Computed values

a mean-field microkinetic model on optB88-vdW//rev-vdW-DF2 (worse than guessing on published processes) run on Rh(cod)Cp/purge/(CH₃)₂NNH₂/purge cycle for thermal ALD of Rh on Rh(111), doses: 10 Pa for 2 s then 100 Pa for 10 s, with 5 s purges, cod: 1,5-cyclooctadiene (remark: this model missed its lab check; the model has no sink for the precursor's carbon, so any that stays limits growth; no growth of Rh, with solid C favoured; that may be false, as this functional puts deposition too far uphill; not yet steady) finished: net Rh atom uptake per ALD cycle at 300 °C = 0.00 atoms/nm²
HSE run on wurtzite GaN (P63mc), Be on Ga's site next to Be on Ga's site, charge -1, spin 1/2, about Cs symmetry, nucleus: N with 4 Ga at 1.94 to 1.96 Å, 3.0 Å from the atom with the most spin, mean of 2 alike finished: p contribution to the site's PAW-sphere spin magnetisation = 0.022 electrons
rev-vdW-DF2 run on SiH₂I on Ni/Si-terminated NiSi(111) with preadsorbed acac (1.9 nm⁻²), 1.54 nm² cell, acac: acetylacetonate finished: total net Bader charge summed over the adsorbate atoms = -0.27 e, work function shift upon adsorption = 0.09 eV, top harmonic vibrational frequency of the adsorbed species = 2125 cm-1
RPBE at r2SCAN's lattice run on zinc blende GaAs (F4̄3m), Te_As-Be_Ga, 0 charge state, C_3v configuration finished: ⟨d(Be–As)⟩ (defect Be, 3 neighbors, 64-site cell, 1 k-point) = 2.242 Å
r2SCAN with a full core hole run on amorphous Ga-Zn-O with Ga:Zn = 5:1, O atom (neighbours Ga at 1.85 Å (which has 5 O), Ga at 1.90 Å (3 O), Zn at 1.97 Å (5 O); 3.24 Å from the defect) at an O vacancy (charge 0; the missing O was bonded to 3 Ga; nearest metals Ga at 1.5 Å, Ga at 1.7 Å, Ga at 2.9 Å, Ga at 3.0 Å and Zn at 3.5 Å), 1 eV broadening applied, energy calibrant: measured ZnO peak (remark: such values missed their lab check; a learned potential made the glass) finished: E_onset (O K-edge, σ = 0.25 Mb) = 532.31 eV, O K-edge XAS intensity-weighted average energy (IWAE, 528–548 eV) = 538.84 eV, position of the 1st of 3 absorption peaks at the O K edge = 534.7 eV, position of the 2nd of 3 oxygen K-edge absorption peaks = 538.8 eV, hν at O K-edge XAS peak 3 of 3 = 546.8 eV
LAK ΔSCF on r2SCAN geometries run on In-Ga-Zn oxide (amorphous, 1:1:2 metal atomic ratio), O atom (of a hydroxyl; neighbours Zn at 1.98 Å (which has 4 O), In at 2.27 Å (5 O), In at 2.31 Å (5 O); H at 0.988 Å; 0.99 Å from the defect) at two interstitial H from a split H2 (charge 0; as one H on metal and a hydroxyl; the metals nearest to either H are Zn at 1.6 Å, Zn at 2.5 Å, In at 2.6 Å, In at 2.6 Å and In at 2.8 Å) (remark: a learned potential made the glass) finished: ΔBE(O 1s) relative to the O mean in the defect-free film = 1.10 eV
HSE06 (partly with r2SCAN force constants) + T-matrix and Boltzmann transport run on zinc blende BN, Feᵢ defect, -1 charge state with 1 unpaired e⁻, excluding scattering by free carriers (remark: the same calculation in r2SCAN missed its lab check on dopants that give free carriers; the defect's scattering is probably a little low; leaves out scattering by the defect's spin or reorientation; may not be converged in the phonon mesh; from a small supercell, whose images affect the defect strongly) finished: defect concentration giving ΔκL/κL,0 = −10% at room temperature = 1.9e+18 cm^-3, defect concentration giving ΔκL/κL,0 = −50% at room temperature = 2.7e+19 cm^-3
CCSD(T)//ωB97X-D3(BJ) run on gas-phase dissociation HfH(NMe2)2 → HfH(NMe2) + NMe2 (remark: not checked against measurements; the spin-orbit correction may lower a closed shell slightly too much) finished: D_0 = 3.93 eV
HSE run on diamond cubic Si, Feᵢ-Ge_Si, spin-polarized, total moment 3 μB at charge state +1 and 2 μB at charge state 0 (remark: the pair isn't bound at some charges; such barriers missed their lab check, and real ones can be far lower) finished: classical barrier for electron capture at charge state +1 (configuration-coordinate diagram) = 0.20 eV, non-radiative electron-capture barrier by Marcus theory, starting from charge state +1 = 0.17 eV, nonradiative hole capture barrier in the Marcus approximation, charge state 0 before capture = 1.12 eV
r²SCAN run on underdense amorphous InGaZnO₄ of density 5.24 g/cm³, O atom (bonded to 2 In and 1 Zn; 3.61 Å from the defect) at an O vacancy with one H 2.8 Å away (charge -1; as H on metal; the missing O was bonded to 2 Ga and 2 Zn; the metals nearest to the vacant site are Ga at 1.5 Å, Ga at 1.6 Å, Zn at 2.5 Å, Zn at 2.8 Å and Ga at 3.6 Å) (remark: not checked against measurements; a learned potential made the glass; metals trap two of the electrons, and in HSE06 such forms are almost never as stable as charge +1; without the cell's charged background, about 0.2 eV higher per unit of positive charge; with the core hole its sign may differ) finished: O 1s BE shift (initial state only) vs. mean O BE of the defect-free film = -0.64 eV, O 1s BE shift (initial state only, same atom, defective minus pristine) = -0.15 eV
HSE06 ΔSCF on r2SCAN+rVV10 geometries run on hydroxylated hexagonal La2O3(0001), with 10.0 OH per nm², surface O atom (bonded to O and 3 La; 2.7 Å below the adsorbate-free surface's top heavy atom) beside reacted ClF3 (split into ClF2 (on La) and F (on La)), coverage 0.83 per nm² (remark: its lab check passed, but had no case like this; one of several forms of this termination; the surface is metastable, as it has a lower form; the substrate's O line converged slowly; other products may be lower; a little less sure, as it converged slowly) finished: ΔEB(O 1s) relative to the substrate line = 3.05 eV
rev-vdW-DF2 run on AlCl2F adsorbed on Al-terminated Ni2Al3(10-11) (remark: this method missed its lab check) finished: surface binding energy of the adsorbate, Eb (negative if bound) = -2.58 eV, E_f (vs. Al(s), HCl(g), HF(g), H₂(g)) = -5.82 eV
GGA-PBEsol run on CuAl2 (I4/mcm), randomly placed Sb atoms on Al sites, 2.9 per 100 lattice sites, or 4% of the Al sites finished: shortest Sb–Sb distance = 3.37 Å, smallest separation between any antimony atom and its nearest copper neighbour = 2.61 Å, smallest separation between any antimony atom and its nearest aluminum neighbour = 2.71 Å, shortest Cu–Cu distance = 2.40 Å, smallest separation between any copper atom and its nearest aluminum neighbour = 2.50 Å, shortest Al–Al distance = 2.65 Å
r²SCAN run on In-Ga-Zn oxide (amorphous, 2:3:1 metal atomic ratio), O atom (bonded to 1 In and 2 Ga; to 2 In and 2 Ga without the defect; 2.20 Å from the defect) at interstitial H (charge -1; as a hydroxyl; nearest metals Ga at 2.3 Å, In at 2.7 Å, In at 2.8 Å, In at 3.1 Å and Ga at 3.2 Å) (remark: such values missed their lab check; a learned potential made the glass; it may ionize in a larger cell; metals trap two of the electrons, and in HSE06 such forms are almost never as stable as charge +1; the sign means little, as η is near 1) finished: C_Q(¹⁷O) = 3.56 MHz, asymmetry ηQ of the quadrupole coupling tensor = 0.96
r2SCAN-D4/SMD//B3LYP-D4 run on the aqueous cleavage of the Si-Si bond of Si(SiH3)(OH)2-SiH3 (a cluster model of silicon) by water, 2 further explicit waters, in pure water, direct path with no adduct (remark: this method missed its lab check; the change with temperature is unreliable; a lower path may exist) finished: log10(k_Eyring/s⁻¹) per bond at 80 °C in pure water = -1.6, log10(k_Eyring/s⁻¹) per bond at 160 °C in pure water = -0.4
HSE run on ordered Ga₀.₈₇₅Al₀.₁₂₅As (F4̄3m), Mgᵢ defect, chemically ordered alloy, elemental reservoirs (Δμi = 0 for all species) (remark: a lower state may be missing; not checked against measurements) finished: ΔHf (EF = E_VBM + Eg/2) = 1.25 eV, defect charge state q (EF at midgap) = 2 e, formation energy E_f of the defect with charge +2 for a Fermi level at the top of the valence band = -0.23 eV